Within optB88-vdW, As substituting for Sb in Ca2BiSbO6 (R-3) (1 in 4) (remark: doubtful: it includes the strain energy of another functional's geometry) is found to have a ΔE$_{sub}$ of 1.26 eV.

Within DFT-LDA, a two-dimensional structure of NbRhSe$_{2}$Te$_{2}$ (Pm) (1L) (remark: doubtful) is found to have an E$_{vac}$ − E$_{CBM}$ of 5.04 eV.

Within sX-LDA, a sheet of MoSeTe (P63mc) (1 layer) (remark: doubtful) is found to have an E$_{vac}$ − E$_{CBM}$ of 4.49 eV.

Co-site Rh (site 1 of 3) in Co$_{3}$U (C2/m) (site fraction 1/27) was studied in HSE06 hybrid DFT (remark: doubtful: it includes the strain energy of another functional's geometry), where its ΔE$_{sub}$ equals -1.00 eV.

Within r2SCAN+D3(BJ), a neutral vacant Se site in BaSSe (Cmcm) (cell size N$_{atoms}$ = 30) is found to have a mean outward NN displacement Δr around the defect of -0.325 Å and a largest host-atom relaxation distance of 0.358 Å.

The (100) surface of La5Ir2Zn5 (C2/m) (5.7 Å film) was studied in BLYP, where its electronic density of states near the Fermi level (within about 0.2 eV) equals 0.763 states/eV per atom.

Within HSE06 hybrid DFT, Na$_{2}$NbO$_{4}$Tl(100) surface (I-42m) (d$_{slab}$ = 11.8 Å) is found to have an ionization energy of 6.90 eV.

Within HSE06 hybrid DFT, ordered Ga$_{0.5}$Al$_{0.5}$N(010) surface (Pna2$_{1}$) (d$_{slab}$ = 6.3 Å) (remark: doubtful: the run may have ended in a false, metastable or unconverged electronic or spin state) is found to have an E$_{vac}$ − E$_{CBM}$ of 3.01 eV.